r2SCAN ΔSCF on r2SCAN+rVV10 geometries predicts that a C atom (in C9H24HfN3; bonded to 3 H and N; C-N 1.46 Å; one of 2 alike) of the adsorbed product of the step N-H* + Hf(NEtMe)4 → N-Hf(NEtMe)3* + HNEtMe on (0001) surface of β-Si3N4 with NH2 and NH coverages of 6.0 and 6.0 nm⁻² (surface coverage 0.67 nm⁻²) (remark: not checked against measurements; the product may have lower forms) has a C 1s core-level shift relative to C bonded to 3 H and one N in gas-phase Hf(NEtMe)4 of -1.58 eV, an initial-state component of the C 1s XPS chemical shift relative to carbon bonded to 3 H and N in gaseous tetrakis(ethylmethylamido)hafnium of -0.82 eV and a final-state component of ΔBE(C 1s) vs. C bound to 3 H and N in Hf(NEtMe)4(g) of -0.76 eV.
RPBE ΔSCF on r2SCAN+rVV10 geometries predicts that a C atom (bonded to 2 H and 2 C; one of 2 alike) of intact adsorbed BuSH on bare TiN(100) (coverage 0.86 per nm²) (remark: not checked against measurements; the hole is probably overscreened in this small cell) has a core-level C 1s binding-energy shift (relative to C bonded to 2 H and 2 C in gaseous BuSH, 1.52 and 1.53 Å from its heavy neighbours, after adding the adsorbate-free surface's work function) of -1.58 eV.
PBEsol ΔSCF on HSE06 geometries predicts that a C atom (bonded to 1 H at 1.10 Å and 3 Si at 1.87 Å; 0.7 Å into the 4H-SiC from the interface) in a stack of SiO2/4H-SiC(11-20) structure after nitridation (remark: atoms' shifts narrowly missed their lab check; one small model of the interface) has a C 1s binding energy shift relative to the average inside the 4H-SiC of 0.39 eV, an initial-state part of the C 1s XPS chemical shift, measured from the mean peak position inside the 4H-SiC of -0.10 eV and a total minus initial-state C 1s core-level shift (both relative to the mean line inside the 4H-SiC) of 0.49 eV.
HSE06 ΔSCF on r2SCAN geometries predicts that the C–Cu complex (C_Si–Cu_i) in α-quartz silicon dioxide (charge +1, atom: C with 4 O at 1.36 to 1.45 Å, part of the defect) (remark: such values missed their lab check) has a C 1s BE shift referenced to the carbon-on-silicon defect with charge 0 of 1.08 eV.
HSE06 ΔSCF on r2SCAN+rVV10 geometries gives a C atom (bonded to 3 H and O) of intact adsorbed MeOH on Si(100)-p(2×2) (clean, buckled dimers) (surface coverage 0.85 nm⁻²) (remark: not checked against measurements; less sure, as electrons probably drifted into a level that the hole pulls down) a BE(C 1s) − BE(1s of C bonded to 3 H and O in gaseous MeOH) of -0.14 eV.
PBEsol ΔSCF on r2SCAN geometries predicts that B on C's site next to P on Si's site in 4H-SiC (P63mc) (4H polytype, charge 0, on the C site with 4 Si at 1.89 Å and the Si site with 4 C at 1.88 to 1.89 Å, atom: C with 1 P at 1.84 Å and 3 Si at 1.91 to 1.92 Å, 1.8 Å from the defect) (remark: such values missed their lab check) has a ΔEB(C 1s) relative to the same site in the perfect lattice of 0.56 eV and a C 1s core-level binding energy shift relative to the average over C sites in the perfect crystal of 0.54 eV.
PBEsol ΔSCF on r2SCAN+rVV10 geometries predicts that a C atom (in C4H4; bonded to H and 2 C, and to W of the surface) of reacted thiophene (split into C4H4 (on W) and S (on W)) on W(110) (clean surface) (surface coverage 0.88 nm⁻²) (remark: not checked against measurements; other products may be lower) has a core-level C 1s binding-energy shift (relative to C bonded to H and 2 C in gaseous thiophene, after adding the adsorbate-free surface's work function) of -1.44 eV.
RPBE ΔSCF on r2SCAN+rVV10 geometries gives a C atom (bonded to H, 2 C and Ru; one of 7 alike) of intact adsorbed Ru(EtCp)2 on Ru(0001)-p(2×2)-O (θ = 1/4, hcp sites) (surface coverage 0.99 nm⁻²) (remark: not checked against measurements; the hole is probably overscreened in this small cell) a ΔEB(C 1s) after adding the work function Φ of the adsorbate-free surface, relative to C bound to H, 2 C and Ru in gaseous (EtCp)2Ru (1.43, 1.43 and 2.18 Å from its non-H neighbors) of -0.04 eV.
HSE06 ΔSCF on r2SCAN geometries predicts that the C–Sn complex (C_O–Sn_Hf) in monoclinic hafnium dioxide (P21/c) (charge -2, on the O site with 4 Hf at 2.14 to 2.25 Å, atom: C with 1 Sn at 2.05 Å, 3 Hf at 2.16 to 2.18 Å and 1 O at 2.62 Å, part of the defect) (remark: such values missed their lab check) has a C 1s core-level shift with respect to the carbon interstitial in the +4 charge state of -11.93 eV.
RPBE ΔSCF on r2SCAN+rVV10 geometries gives a C atom (in C6H7; bonded to 3 C, and to Ti of the surface) of reacted Pt(MeCp)Me3 (split into C3H9Pt (on Si and Ti) and C6H7 (on Ti)) on clean C54-TiSi2(001) (surface coverage 0.64 nm⁻²) (remark: not checked against measurements; the thin slab distorts; the surface is metastable, as it has a lower form; other products may be lower) a core-level C 1s binding-energy shift (relative to C bonded to 3 C and Pt in gaseous Pt(MeCp)Me3, after adding the adsorbate-free surface's work function) of -2.14 eV.
r2SCAN ΔSCF on r2SCAN+rVV10 geometries predicts that a C atom (bonded to 3 H and C; one of 3 alike) of intact adsorbed (2,4-dimethylpentadienyl)(ethylcyclopentadienyl)ruthenium on Mo(110) (clean surface) (surface coverage 0.89 nm⁻²) (remark: not checked against measurements; partly dissociated, with a bond stretched by over 18%; the hole is probably overscreened in this small cell; a charge-transfer final state, so the main line may lie higher) has a core-level C 1s binding-energy shift (relative to C bonded to 3 H and C in gaseous Ru(EtCp)(dmpd), 1.52 Å from its heavy neighbour, after adding the adsorbate-free surface's work function) of 0.34 eV and a final-state (screening) part of the C 1s shift (relative to C bonded to 3 H and C in gaseous Ru(EtCp)(dmpd), 1.52 Å from its heavy neighbour, after adding the adsorbate-free surface's work function) of -1.13 eV.
r2SCAN ΔSCF on r2SCAN+rVV10 geometries gives a C atom (in C2H5S; bonded to 3 H and C) of the adsorbed product of the step OH* + EtSH → SEt* + H2O on anatase TiO2(001) hydroxylated to 4.7 terminal OH groups/nm² (surface coverage 0.78 nm⁻²) (remark: not checked against measurements; the real surface's full reconstruction is left out; the product may have lower forms) a shift in carbon 1s binding energy from that of C bonded to 3 H and C in ethyl mercaptan vapor of -1.08 eV, an initial-state part of the C 1s shift (relative to C bonded to 3 H and C in gaseous EtSH) of 0.18 eV and a final-state (screening) part of the C 1s shift (relative to C bonded to 3 H and C in gaseous EtSH) of -1.26 eV.
HSE06 ΔSCF on r2SCAN+rVV10 geometries predicts that a C atom (bonded to H and 2 C; one of 5 alike) of intact adsorbed MgCp2 on clean AlN(10-10) surface (surface coverage 1.08 nm⁻²) (remark: not checked against measurements; partly dissociated, with a bond stretched by over 18%) has a C 1s core-level shift (CLS) referenced to the C atom with H, 2 C and Mg neighbors in an isolated MgCp2 molecule of -0.46 eV.
PBEsol ΔSCF on r2SCAN+rVV10 geometries gives a C atom (bonded to H and 2 C, and to Ir of the surface) of intact adsorbed hexafluoroacetylacetone (enol) on Ir(111) (clean surface) (surface coverage 0.98 nm⁻²) (remark: not checked against measurements) a core-level C 1s binding-energy shift (relative to C bonded to H and 2 C in gaseous Hhfac, after adding the adsorbate-free surface's work function) of -1.68 eV.
r2SCAN ΔSCF on r2SCAN+rVV10 geometries predicts that a C atom (bonded to H and 2 C; one of 5 alike) of intact adsorbed aniline on clean GaN(10-10) surface (surface coverage 1.01 nm⁻²) (remark: not checked against measurements) has a core-level C 1s binding-energy shift (relative to C bonded to H and 2 C in gaseous aniline, 1.39 and 1.40 Å from its heavy neighbours) of 0.36 eV, an initial-state part of the C 1s shift (relative to C bonded to H and 2 C in gaseous aniline, 1.39 and 1.40 Å from its heavy neighbours) of 1.69 eV and a final-state (screening) part of the C 1s shift (relative to C bonded to H and 2 C in gaseous aniline, 1.39 and 1.40 Å from its heavy neighbours) of -1.33 eV.
r2SCAN ΔSCF on r2SCAN+rVV10 geometries gives a C atom (in C9H9O3Ru; bonded to 3 C and Ru; one of 2 alike) of the adsorbed product of the step Ru(dmbd)(CO)3 → C9H9O3Ru* + H* (Ru(dmbd)(CO)3 dissociates at a C-H bond of one of the diene's methyls; dmbd = 2,3-dimethylbutadiene) on bare Pt(111) (coverage 0.94 per nm²) (remark: not checked against measurements; the program warned about the relaxation's electronic state; the product may have lower forms) a core-level C 1s binding-energy shift (relative to C bonded to 3 C and Ru in gaseous Ru(dmbd)(CO)3, after adding the adsorbate-free surface's work function) of -0.91 eV, an initial-state part of the C 1s shift (relative to C bonded to 3 C and Ru in gaseous Ru(dmbd)(CO)3, after adding the adsorbate-free surface's work function) of 1.55 eV and a final-state (screening) part of the C 1s shift (relative to C bonded to 3 C and Ru in gaseous Ru(dmbd)(CO)3, after adding the adsorbate-free surface's work function) of -2.46 eV.